Calculated properties

When the third transition state in the aqueous cleavage of the Ta-O bond of TaO(OH)2-OTaO(OH)2 (a cluster model of Ta2O5) by HO2⁻ (keeping its O-O bond) (3 further explicit waters, etchant at 1 mol/L, a path on which the metal first binds the new group; at this point: Ta-O forms and 2 H transfers) is calculated with B3LYP-D4/C-PCM, the Ta-O distance (bond to the leaving group) is 2.175 Å, the magnitude of the imaginary frequency is 180 cm-1, the Ta-O distance (forming bond) is 2.077 Å and the angle between the forming bond and the bond to the leaving group is 87 degrees. When gaseous TaO(NH2)3 (name: triamidooxotantalum) is calculated with ωB97X-D3(BJ), the Ta-O distance is 1.719 Å, the Ta-N distance (center to ligand) is 1.997 Å, the N-Ta-N angle is 111 degrees and the N-Ta-O angle is 108 degrees.